At the r²SCAN+rVV10 level, Br-covered Rh(100) at a coverage of 0.9 Br atoms/nm², starting from the clean surface (1.15 nm² cell) (remark: from a provisional projection; its electronic state is in doubt) shows a baseline mean ICOHP per surviving Rh–Rh back bond, prior to modification, surface Rh that goes on to bond 1 added Br of -1.33 eV and a ⟨ICOHP⟩ of intact Rh–Rh backbonds, after modification, surface Rh with 1 added Br of -1.24 eV.